Simulation summary

r²SCAN+rVV10//rev-vdW-DF2 run on the reaction CH3CH2OH* → CH3CHOH* + H* on Ru(0001) precovered with 2.9 CH2CHCH2 per nm², 1.02 nm² cell (remark: the same calculation in rev-vdW-DF2 missed its lab check on clean surfaces' barriers) finished: forward activation barrier from the adsorbed reactant = 0.82 eV, transition-state energy relative to the separately adsorbed products = 1.17 eV
r²SCAN+rVV10//rev-vdW-DF2 run on H loss from adsorbed CH₃OH to give CH₃O* and H* on Rh(111) after preadsorption of 1.9 C5H5 per nm², simulation cell of 1.57 nm² in the surface plane (remark: the same calculation in rev-vdW-DF2 missed its lab check on clean surfaces' barriers; the slab's lower magnetic state isn't used) finished: forward activation barrier from the adsorbed reactant = 0.63 eV, transition-state energy relative to the separately adsorbed products = 0.93 eV